First-principles data

dried amorphous SiO2, with strained, exposed Si and 1.4 free OH per nm², reaction O-H* + InMe3 → O-InMe2* + CH4 (first ligand exchange), in-plane supercell area of 1.45 nm²
functional: r2SCAN+rVV10
remark: one patch of a glass that a learned potential made
new In-O bond length in the product: 2.07 Å

amorphous oxide of Ga and Zn in the atomic ratio 1:5, Zn atom (bonded to 4 O at 1.93 to 2.01 Å), pristine structure from quench run 3
functional: HSE06 on r2SCAN geometries
remark: such values missed their lab check; a learned potential made the glass
⁶⁷Zn quadrupole coupling constant (C_Q): 16.0 MHz

aqueous-phase [Co(C$_{8}$H$_{4}$O$_{4}$)(H$_{2}$O)$_{5}$], octahedral, quartet, ligand bound by 1 carboxyl O; ligand, in any protonation state: phthalate
functional: B3LYP-D4/C-PCM with no outer waters
d(Co–O_carboxyl): 2.044 Å
shortest Co–O$_{w}$ bond distance: 2.117 Å
d$_{max}$(Co–OH2): 2.155 Å

F at the Au Σ11 (113) symmetric tilt GB with [1$\bar{1}$0] tilt axis (fcc), Γ = 1/0.71 atoms/nm²
functional: RPBE
remark: the same calculation in r2SCAN missed its lab check
solute binding energy at the most stable site relative to a substitutional site in bulk Au, negative if bound: -0.16 eV

hydroxylated α-Al2O3(0001), with 15.3 bridging OH per nm², band of the bend of OH bonded to two Al (mixed with the bend of OH bonded to two Al and Hf; the 2nd highest in wavenumber of 3 such; 5 modes per cell) at the reacting site before the step O-H* + (O)2HfCl2* → (O)3HfCl* + HCl (earlier: HfCl4 binds at O-H and loses Cl as HCl, then the grafted group loses Cl as HCl to another O-H), 1.4 nm² cell
functional: rev-vdW-DF2
remark: such values missed their lab check in r2SCAN+rVV10
intensity-weighted harmonic frequency ΣI_iω_i/ΣI_i: 889 1/cm

alpha-quartz GeO2 [P3121], Ti migration by the interstitial mechanism, path: the lowest for long-range travel along one line, charge +4
functional: DFT-HSE06
remark: a rival form or path lies close; not checked against measurements
lowest principal component of the activation elastic dipole tensor, transition state minus the orientation average of the ground state (positive if the crystal expands): -3.8 eV
middle principal value of the elastic dipole difference between the transition state and the orientational average of the ground state, positive for expansion: 1.2 eV
maximum eigenvalue of the elastic dipole difference P$_{saddle}$ − ⟨P$_{gs}$⟩, with ⟨ ⟩ the average over orientations (positive = expansive): 5.4 eV

one Pb atom on suspended single-layer 1H-MoSe$_{2}$ with a vacancy cluster of one Mo plus its six nearest-neighbour Se atoms
functional: RPBE on r2SCAN+rVV10 geometries
remark: the same calculation in r2SCAN+rVV10 missed its lab check; the empty opening is metastable
energy change from an adatom on the pristine sheet to the most stable site: -4.90 eV

stibnite Sb2S3 [Pnma], interstitial N
functional: DFT-HSE06
remark: a lower state may be missing; an unsure finite-size correction; a charge may not be stable; this method missed its lab check
(+4/+5) level relative to the valence band maximum: 0.31 eV
(+4/+5) level's depth below the conduction band minimum: 1.53 eV

reaction Ru(CH3)Cp(CO)2* → Ru(CH2)Cp(CO)2* + H* on Ru(0001) precovered with 7.5 NH per nm², in-plane cell area 1.59 nm²
functional: harmonic transition-state theory on r2SCAN+rVV10//rev-vdW-DF2
remark: the same calculation in rev-vdW-DF2 missed its lab check on clean surfaces' barriers; the layer has a lower arrangement that the search missed; may be too fast, as any rise to the separated fragments isn't counted
log10 of the forward rate constant in s⁻¹ at 200 °C: 2.9
log10 of the forward rate constant in s⁻¹ at 300 °C: 4.6
log10 of the forward rate constant in s⁻¹ at 400 °C: 5.8
log10 of the reactive sticking coefficient at 300 °C, neglecting site blocking by the layer: 0.0

O vacancy with added 2 F near the interface of La-doped HfO2/SiO2 on Si(001), interface 2 (first one between SiO$_{2}$ and HfO$_{2}$), 0.2 Å into a-HfO$_{2}$
functional: DFT-r2SCAN
remark: one site in one model; shallow levels aren't counted
most stable charge state over the full Si bandgap: 0.00 e

TiSi2 [Cmcm], N trapped at a vacancy of Si, the lowest of the inequivalent Si sites
functional: PBEsol on rescaled r2SCAN geometries
remark: not checked against measurements
base-10 logarithm of the number of vacancies per host atom needed to bind half of the nitrogen atoms at 100 °C: -8.8
base-10 logarithm of the number of vacancies per host atom needed to bind half of the nitrogen atoms at 400 °C: -5.1
base-10 logarithm of the number of vacancies per host atom needed to bind half of the nitrogen atoms at 800 °C: -3.4

reaction Sc(Me-amd)Cp2* → ScCp2* + Me-amd* on Al/Sc-terminated Al3Sc(111) precovered with 2.5 CH3CH(CH2)CH3 per nm², 2.03 nm² cell, Me-amd: N,N'-dimethylacetamidinate
functional: rev-vdW-DF2
remark: the barrier may be far too high, as the path may not begin at the reactant's lowest pose
r(Sc···N) of the scissile bond in the transition structure: 2.84 Å
ν$_{imag}$ of the transition state (magnitude, slab frozen): 106 1/cm
net Bader charge of the adsorbate at the transition state: -1.54 e
change in forward activation energy on including zero-point energy: -0.08 eV

Cl at the coincidence interface of Ru(0001) with two sheets of graphene, most stable interstitial site, one solute atom per 0.82 nm², matched at 13:16 surface cells, rotated by 13.9°, graphene strained by -1% and -1%
functional: r2SCAN+rVV10
remark: not checked against measurements; an idealized interface, with no sites tried inside the graphene
E$_{seg}$ relative to a substitutional site in bulk Ru (negative if bound): -1.13 eV

otherwise clean Ge(001)-2×1, with one P atom as the first atom's partner in its dimer, reaction Cl* + H* → HCl(g) (recombinative desorption) at neighbouring atoms of two dimers in one row (Ge-Cl and Ge-H), 2.56 nm² cell
functional: transition-state theory on HSE06-D3(BJ)//r2SCAN+rVV10
remark: r2SCAN+rVV10 missed its lab check on barriers; the products lie above the transition state
log10 of k in 1/s for the activated step at a temperature of 300 °C: -3.7
log10 of k in 1/s for the activated step at a temperature of 400 °C: -1.1
log10 of k in 1/s for the activated step at a temperature of 500 °C: 0.8

clean NiAl(110) surface, ordered monolayer of the alkyne C20H38 (R-C≡CH → RCC* + ½ H2, R = octadecyl)
functional: BEEF-vdW on rev-vdW-DF2 geometries
remark: this kind of calculation missed its lab check
packing density with the lower energy per molecule (3.46 vs. 4.33): 4.33 molecules/nm²

reaction Pt(CH3)3(Cp)* → Pt(cyclo[CCHCHCHCH])(CH3)3* + H* on Si-terminated PtSi(011) (axes b < a < c) precovered with 3.8 N(CH3)2 per nm², in-plane cell area 1.58 nm²
functional: harmonic transition-state theory on RPBE//rev-vdW-DF2
remark: may be too fast, as any rise to the separated fragments isn't counted; the reactant is unbound in this method, so this means little
log10 of the forward rate constant in s⁻¹ at 200 °C: -9.3
log10 of the forward rate constant in s⁻¹ at 300 °C: -5.6
log10 of the forward rate constant in s⁻¹ at 400 °C: -3.0

amorphous InGaZnO4, In atom (bonded to 5 O; 3.92 Å from the defect) at an O vacancy holding one H (charge -1; as H on metal; the missing O was bonded to 1 In and 2 Ga; nearest metals Ga at 1.7 Å, Ga at 1.8 Å, In at 2.4 Å, Zn at 2.8 Å and Zn at 3.2 Å)
functional: DFT-r2SCAN
remark: such values missed their lab check, which had only other elements; a learned potential made the glass; metals trap two of the electrons, and in HSE06 such forms are almost never as stable as charge +1
C_Q(¹¹⁵In): 273 MHz
η$_{Q}$: 0.48

gas-phase formation of Si(NH$_{2}$)$_{4}$ and CH$_{4}$ from Si(CH$_{3}$)(NH$_{2}$)$_{3}$ and NH$_{3}$ by protonolysis
functional: transition-state theory with Eckart tunneling on PW6B95-D3(BJ)//ωB97X-D3(BJ)
remark: the same calculation in ωB97M-V missed its lab check on rates
log₁₀ of the rate coefficient in cm³ molecule⁻¹ s⁻¹ at 100 °C in the high-pressure limit: -39.2
log₁₀ of the rate coefficient in cm³ molecule⁻¹ s⁻¹ at 200 °C in the high-pressure limit: -34.0
log₁₀ of the rate coefficient in cm³ molecule⁻¹ s⁻¹ at 300 °C in the high-pressure limit: -30.5
log₁₀ of the rate coefficient in cm³ molecule⁻¹ s⁻¹ at 400 °C in the high-pressure limit: -28.0

amorphous oxide with a metal composition of In:Ga:Zn = 5:1:6, In atom (bonded to 4 O; to 5 O without the defect; 3.52 Å from the defect) at two interstitial H from a split H2 (charge 0; as one H on metal and a hydroxyl; the metals nearest to either H are Zn at 1.7 Å, Zn at 1.8 Å, In at 2.7 Å, Zn at 2.7 Å and Zn at 2.7 Å)
functional: LAK on r2SCAN geometries
remark: such values missed their lab check, which had only other elements; a learned potential made the glass
C_Q(¹¹⁵In): -101 MHz

bare wz-ZnO(10$\bar{1}$0) surface, reaction SiH2(NEt2)2 → SiH2(NEt2)* + NEt2* (dissociative adsorption), A = 1.34 nm² per surface cell
functional: rev-vdW-DF2//r2SCAN+rVV10
remark: r2SCAN+rVV10 missed its lab check on barriers; a higher saddle may lie on the way; crowded by its periodic images; the saddle may be that of another motion
activation barrier from the adsorbed state: 0.90 eV
E$_{TS}$ − E(separated reactants): -1.71 eV
ΔE‡_rev: 0.01 eV

amorphous In-Zn oxide (In:Zn = 1:3), In atom (with a share of the trapped electrons; neighbours O at 2.11, 2.31, 2.34 and 2.34 Å; nearest metal Zn at 2.61 Å; 2.2 Å from the defect) at an O vacancy holding one H (charge -1; as H on metal; the missing O was bonded to 1 In and 3 Zn; nearest metals Zn at 1.9 Å, Zn at 2.1 Å, Zn at 2.1 Å, In at 2.2 Å and Zn at 3.1 Å)
functional: DFT-r2SCAN
remark: not checked against measurements; a learned potential made the glass; it may ionize in a larger cell; metals trap two of the electrons, and in HSE06 such forms are almost never as stable as charge +1; without the cell's charged background, about 0.2 eV higher per unit of positive charge; with the core hole its sign may differ
initial-state chemical shift of the In 1s binding energy from its mean in the defect-free film: 0.34 eV
initial-state ΔBE(In 1s) vs. the same atom without the defect: 0.01 eV

amorphous In-Ga-Zn oxide (In:Ga:Zn = 1:1:4), O atom (bonded to 1 In and 2 Zn; 3.03 Å from the defect) at an O vacancy holding one H (charge -1; as H on metal; the missing O was bonded to 1 In, 1 Ga and 2 Zn; nearest metals Ga at 1.9 Å, Zn at 2.1 Å, In at 2.4 Å, Zn at 2.6 Å and In at 3.3 Å)
functional: HSE06 on r2SCAN geometries
remark: such values missed their lab check; a learned potential made the glass; it may ionize in a larger cell; metals trap two of the electrons, and in HSE06 such forms are almost never as stable as charge +1
¹⁷O quadrupolar coupling constant C_Q: 5.84 MHz

Te-doped Si$_{3}$Ge (P-4m2, 1.04% of Si sites substituted, 3.8×10²⁰ cm⁻³), ordered alloy, neutral dopant supercell, mm2 site bonded to 2 Si and 2 Ge, cell not relaxed after doping (undoped r2SCAN lattice), no spin-orbit
functional: DFT-r2SCAN
remark: the same calculation in HSE06 missed its lab check; another form is close in energy, and other methods may prefer it
calculated band gap change of the undoped host at the same electron concentration in a jellium background: -0.002 eV

clean Si0.5Ge0.5(001)-2×1, strained to the lattice of Si (−2.0%), reaction BH3(g) → BH2* + H* (dissociative adsorption; BH2 goes to the Ge atom and H to the Si atom) at the two atoms of one dimer (bare Si and bare Ge), 2.36 nm² cell
functional: rev-vdW-DF2//r2SCAN+rVV10
remark: not checked against measurements; one random arrangement of the alloy
adsorption energy before reaction (negative if bound): -1.50 eV

bare Al(111), ordered monolayer of the phosphonic acid C8H19O3P (R-PO(OH)2 → RPO3H* + ½ H2, R = octyl), 4.84 molecules per nm², 1 per cell
functional: rev-vdW-DF2
remark: this kind of calculation missed its lab check; such tilts were far too large
tail-group tilt (from surface normal): 36 deg

wurtzite AlN [P63mc], Cr on Al's site, charge +2, spin 1/2, about Cs symmetry, nucleus: Cr with 4 N at 1.79 to 1.81 Å, part of the defect and with the most spin
functional: DD-PBE0 on HSE06 geometries
remark: transition-metal guests' couplings missed their lab check; the orbital term is left out, and may be large
isotropic ⁵³Cr hyperfine coupling constant: 19.0 MHz
axial part (A∥ − A$_{iso}$)/2 of the ⁵³Cr hyperfine tensor: 24.9 MHz

bare Ir(111), band of the rock of CH3 bonded to N (the 2nd highest in wavenumber of 4 such; one mode per cell) at the reacting site after the step Hf(NMe2)4 → Hf(NMe2)3* + NMe2*, 1.0 nm² cell
functional: r2SCAN+rVV10
remark: the product may have lower forms
participation of the named motion in the band: 76 %

reaction Cu(acac)* → Cu(CH3C(O)CHC(CH2)O)* + H* on Al/Cu-terminated θ-CuAl2(101), acac: acetylacetonate
functional: rev-vdW-DF2
remark: this method missed its lab check
transition-state energy relative to the adsorbed reactant: 1.13 eV

β-Si$_{3}$N$_{4}$(0001) with 6.0 OH/nm² and 6.0 NH/nm², band of the bend of NH bonded to two Si (mixed with the torsion of OH bonded to Si; the lower in wavenumber of 2 such; one mode per cell) at the reacting site before the step O-H* + Hf(NMe2)4 → O-Hf(NMe2)3* + HNMe2, in-plane cell area of 1.5 nm²
functional: r2SCAN+rVV10
remark: such values missed their lab check in r2SCAN+rVV10
harmonic normal-mode frequency: 814 1/cm
harmonic frequency with H replaced by D: 597 1/cm

bare cubic TaN(100), distorted, C atom (in C3H9Si; bonded to 3 H and Si; one of 3 alike) of reacted SiMe3(OMe) (split into C3H9Si (on N) and CH3O (on Ta)), coverage 0.65 per nm²
functional: r2SCAN ΔSCF on r2SCAN+rVV10 geometries
remark: not checked against measurements; the thin slab distorts; the surface is metastable, as it has a lower form; the slab is probably too thin, so it may be 0.4 eV off; other products may be lower
core-level C 1s binding-energy shift (relative to C bonded to 3 H and Si in gaseous SiMe3(OMe), after adding the adsorbate-free surface's work function): -1.40 eV
initial-state part of the C 1s shift (relative to C bonded to 3 H and Si in gaseous SiMe3(OMe), after adding the adsorbate-free surface's work function): 0.63 eV
final-state (screening) part of the C 1s shift (relative to C bonded to 3 H and Si in gaseous SiMe3(OMe), after adding the adsorbate-free surface's work function): -2.03 eV

surface-hydroxylated m-ZrO$_{2}$($\bar{1}$11) (4.5 OH_br/nm²), N atom (bonded to 2 C and Zr; one of 2 alike) of intact adsorbed Zr(NMe2)4, at a coverage of 0.75/nm²
functional: r2SCAN ΔSCF on r2SCAN+rVV10 geometries
remark: not checked against measurements; a bond of the surface opens
change in N 1s binding energy from that of N bonded to 2 C and Zr in tetrakis(dimethylamino)zirconium vapour: -0.58 eV
ΔE$_{initial}$(N 1s) relative to N bonded to 2 C and Zr in Zr(NMe₂)₄(g): 0.33 eV
ΔE$_{FS}$(N 1s) relative to N bonded to 2 C and Zr in gaseous Zr(NMe2)4: -0.91 eV

Ni(PF$_{3}$)$_{2}$_ad → Ni(PF$_{3}$)_ad + PF$_{3}$_ad on NiSi(010) (Ni/Si-term., b < a < c)
functional: RPBE//rev-vdW-DF2
transition-state energy relative to the adsorbed reactant: 0.45 eV